Mo(110)/HfO2(101) (tetragonal zirconia structure) interface by r2SCAN+rVV10 -> spacing 1.34 Å
W(110)/La-terminated La2SiO5(010) (X1 oxyorthosilicate type) interface by r2SCAN+rVV10 -> spacing 2.22 Å